Q: What does r2SCAN, of the electrons alone, at long wavelengths give for BaNaP (#129)?
A: The index of refraction (n) is 2.766 and the double refraction is 0.126.

Task: estimate the r²SCAN result for PdLi (#63).
Answer: formation energy per atom -0.3 eV atom⁻¹

Q: What does vdW-DF-cx give for Bi2ClF5 (#8)?
A: The formation energy per atom is -2.2 eV atom⁻¹.

Task: estimate the PBEsol result for In2Pd2Ba (#129).
Answer: mean atomic volume 24 A^3/atom

Task: estimate the r2SCAN+rVV10 result for LiScS2O8 (#81).
Answer: formation energy per atom -2.1 eV atom⁻¹

Q: What does PBEsol give for Cu2CsS2 (#139)?
A: The room-temperature resistivity is 45 μΩ·cm.

Task: estimate the r²SCAN result for SnSc2C MAX phase.
Answer: average C_abs/V of a small sphere in water (λ = 700–1350 nm) 4.9 μm² per μm³ and average C_abs/V of a small sphere in water (λ = 400–700 nm) 18.0 μm² per μm³

Task: estimate the r²SCAN result for GaCdLiF6 (#149).
Answer: density ρ 4.75 g/cm^3, energy relative to competing phases -15 meV per atom and cohesive energy of the solid 4.05 eV atom⁻¹

Q: What does PBE, from the optical spectrum give for YMgAu2 (Fm-3m) (wavelength: 633, thickness: 10)?
A: The Drude plasma energy ħω_p is 6.40 eV.

Task: estimate the PBEsol result for In2Ca4N (#65).
Answer: ω_log 12.4 meV and twice the first moment of the Eliashberg function α²F(ω) 70 meV²

Q: What does PBE give for CsNa2HSe2 (I4mm)?
A: The density ρ is 3.32 g/cm^3, the energy relative to competing phases is 28 meV per atom and the cohesive energy of the solid is 2.60 eV atom⁻¹.

Task: estimate the r2SCAN+rVV10 result for NbTeI (R3m).
Answer: mean atomic volume 29 A^3/atom

Q: What does PBEsol give for InS2H (#31)?
A: The formation energy per atom is -0.4 eV atom⁻¹.

Q: What does r2SCAN+rVV10 give for TlRb2Po6 (#139)?
A: The solar absorption efficiency of a flat surface is 33 %, the plasmonic figure of merit −ε′/ε″ at 633 nm is 5.67, the reflectance R at λ = 633 nm is 70 %, the visible light transmittance of a film 10 nm thick is 82 % and the absolute reflectance anisotropy between polarizations at 633 nm is 74 points.

Q: What does r²SCAN give for AlReW2Si5 (#107)?
A: The net magnetic moment μ is 0.0 Bohr magnetons per atom.

Task: estimate the PBEsol, at 300 K with vibrations result for BeSi2As2 (I-4m2).
Answer: PBEsol volume at 300 K including vibrational effects 19.13 A^3/atom